Computed values

When the removal of one surface atom as CBr4(g) on Br-substituted H/4H-SiC(0001) (one H atop each outermost Si, 12.2 H per nm² replaced) (0.98 nm^2 surface supercell) is calculated with RPBE//r2SCAN+rVV10 (remark: not checked against measurements; a rebuilt layer, which a real surface needn't reach; an upper bound; on the hexagonally stacked one of this polytype's two terraces), the ΔE_removal at the most favorable site found, with any ligands drawn from the surface is 0.68 eV.

When the band of the symmetric N-H stretch of NH2 bonded to Si (one mode per cell) at the reacting site after the step N-H* + Hf(NMe2)4 → N-Hf(NMe2)3* + HNMe2 on NH2/NH-terminated β-Si3N4(0001) (6.0 NH2 nm⁻², 6.0 NH nm⁻²) (supercell cross-section 1.5 nm²) is calculated with rev-vdW-DF2 (remark: the product may have lower forms), the average interatomic distance in the bonds that stretch is 1.023 Å.

When the P–Al complex (P(Ge)–Al(Ge)) in α-quartz GeO2 (space group P3121) (charge 0, C1 symmetry, local vibrational mode: the 4th highest of 12, mainly a stretch of O-P) is calculated with r²SCAN (remark: its lab check passed, but had no case like this; may lie within the host's longitudinal optical band), the mode frequency (harmonic) is 1038 cm⁻¹ and the harmonic wavenumber after ¹⁶O → ¹⁸O isotopic substitution of one oxygen atom 1.56 Å from the defect's phosphorus is 1002 cm⁻¹.

When a Ge vacancy near the interface of HfO2/SiO2 on Si0.75Ge0.25(001) strained to Si (3.1 Å into the Si0.75Ge0.25 from interface 4, the lower (001) face of Si0.75Ge0.25 against SiO2, at a site bonded to 2 Ge + 2 Si) is calculated with TASK (remark: one site in one model; not converged with the cell's size; the same calculation in HSE06 missed its lab check), the U_eff (q = +1) is 0.31 eV, the U_eff (q = 0) is 0.44 eV and the U_eff (q = -1) is 0.36 eV.

When an N atom (bonded to N) of intact adsorbed N2O on ZrO2(-111) (monoclinic, hydroxylated, bridging OH at 4.5 nm⁻²) (coverage 0.75 × 10¹⁴ cm⁻²) is calculated with PBEsol ΔSCF on r2SCAN+rVV10 geometries (remark: not checked against measurements; less sure, as electrons probably drifted into a level that the hole pulls down), the N 1s core-electron binding energy shift (ΔCEBE) relative to N bound to N in an isolated N2O molecule is -1.70 eV.

We ran r2SCAN on HSE06 geometries on the Si–Ga complex (Si(Al)–Ga(Al)) in θ-Al2O3 (charge 0, spin 1/2, on the Al site with 4 O at a mean 1.77 Å and the Al site with 4 O at a mean 1.77 Å, about C1 symmetry, nucleus: O with 2 Al at 1.82 to 1.83 Å and 1 Ga at 1.84 Å, 3.34 Å from the atom with the most spin) (remark: this charge is never the stable one; in a test radical the isotropic part was over 25% off the all-electron value) and found that its isotropic hyperfine parameter a for ¹⁷O is -89.3 MHz and its ¹⁷O anisotropic HFCC A_aniso (A∥ = A_iso + 2A_aniso) is -8.97 MHz.

When gaseous MoO2(NEt2) (name: (diethylamido)dioxomolybdenum) is calculated with G0W0@ωB97X-D3(BJ)//ωB97X-D3(BJ) (remark: not checked against measurements), the vertical ionization energy from occupied level 13 (counted from the HOMO, degenerate levels as one) is 14.3 eV, the vertical ionization energy from occupied level 14 (counted from the HOMO, degenerate levels as one) is 14.3 eV, the vertical ionization energy from occupied level 15 (counted from the HOMO, degenerate levels as one) is 15.2 eV, the vertical ionization energy from occupied level 16 (counted from the HOMO, degenerate levels as one) is 16.4 eV, the vertical ionization energy from occupied level 17 (counted from the HOMO, degenerate levels as one) is 16.8 eV and the vertical ionization energy from occupied level 18 (counted from the HOMO, degenerate levels as one) is 19.9 eV.

When an O atom (in HO2; bonded to H and O, and to Zn of the surface; donating an H bond to O) of the adsorbed product of the step OH* + H2O2 → OOH* + H2O on hydroxylated wz-ZnO(0001) (5.6 μ-OH nm⁻²) (coverage 0.92 × 10¹⁴ cm⁻²) is calculated with r2SCAN+rVV10 (remark: the slab has an unscreened polarization field; the product may have lower forms), the O–H bond length is 1.04 Å, the O–O bond length is 1.48 Å, the interatomic distance of the O-Zn bond (adsorbate to substrate) is 2.04 Å, the d(H···O) of the donated H-bond is 1.49 Å and the height above the topmost non-hydrogen atom of the adsorbate-free surface is 0.5 Å.